Simulation summary

compound  symmetry  case  functional  result
Cs3NbS2Se2  Fmm2, No. 42  -  Boltzmann transport at a constant relaxation time (r²SCAN's bands fitted to HSE06's, with spin-orbit coupling)  maximum n-type power factor at 600 K (τ = 10 fs) 17.7 μW/(cm K²); maximum n-type power factor along the best axis at 600 K (τ = 10 fs) 21.1 μW/(cm K²); (S²σ)_max for hole doping (CRTA, τ = 10 fs, T = 600 K) 4.5 μW/(cm K²); peak thermoelectric power factor (PF) for holes along the most favourable axis at 600 K with a constant relaxation time of 10 fs 5.3 μW/(cm K²); electron conductivity effective mass at n = 10²¹ cm⁻³ and 600 K 1.59 m₀; S (n-type, 10²¹ cm⁻³, 600 K, constant τ) -95 μV/K
tin(IV) sulfide (SnS2)  P63/mmc, No. 194  temperature: 600, doping: 20  a relaxation time of 10 fs in r²SCAN with spin-orbit coupling  maximum n-type power factor at 600 K (τ = 10 fs) 33.2 μW/(cm K²); (S²σ)_max for hole doping (CRTA, τ = 10 fs, T = 600 K) 103.0 μW/(cm K²)